DFT results

SbB2As3 (P-6m2), (0001) biaxial strain, ε = -1% / PBE+D3(BJ) / strain energy per atom: 3.781 meV/atom / half-trace of the in-plane stress tensor (compression negative): -2.278 GPa